Simulation summary

## hexagonal CrMoPt6 (space group P-6m2)
r²SCAN-L results
cell volume per atom: 15.4 Å^3/atom

## PbS2O8 (space group C2/m)
HSE06+BSE results
binding energy of the lowest zero-momentum exciton: 1.163 eV
E_opt (first bright exciton): 1.833 eV

## Sr2LaFe3O9 (space group P-3m1)
GGA-PBEsol results
enthalpy of formation: -2.28 eV atom⁻¹

## cubic TaPtCoZn (space group F-43m)
DFT-LDA results
remark: not the ground state
magnetic moment per atom: 0.16 μB per atom

## trigonal CaCu2Se2 (space group P-3m1)
PET-OMAD-S (machine-learned potential) results
remark: without LO-TO splitting
highest phonon wavenumber at q = 0 (without LO–TO splitting): 217 cm⁻¹

## SnZnSe2, two-dimensional crystal
r²SCAN results
remark: doubtful
conduction band minimum below the vacuum level: 3.94 eV

## tetragonal K2CaTa2O7 (space group I4/mmm)
DFT-LDA results
directionally averaged hole effective mass (harmonic mean): 1.796 m0
Voigt–Reuss–Hill shear modulus: 64.20 GPa
Hill-averaged Young's modulus: 163.9 GPa
C11: 336.4 GPa
C12: 55.83 GPa

## orthorhombic Ta5Pb (space group Cmmm)
HSEsol results
remark: without LO-TO splitting
highest phonon wavenumber at q = 0 (without LO–TO splitting): 196 cm⁻¹

## RhMn (space group Pm-3m)
PBEsol+DMFT results
largest persistent d-electron local moment in the paramagnet: 3.807 μB
max. instantaneous d moment: 3.935 μB

## orthorhombic CoNi2 (space group Cmcm)
EAM (force field) results
lowest zone-centre optic mode frequency (negative when imaginary): 183.7 cm⁻¹

## Ti2Ni3Cu3 (space group R32)
SCAN+rVV10 results
remark: doubtful: it includes the strain energy of another functional's geometry
enthalpy of formation: -0.29 eV atom⁻¹

## tetragonal Au4Cu3Hg (space group I4/mmm)
GGA-PBEsol results
remark: doubtful
mean density of states in a window of roughly ±0.2 eV centred on EF: 0.337 states/eV per atom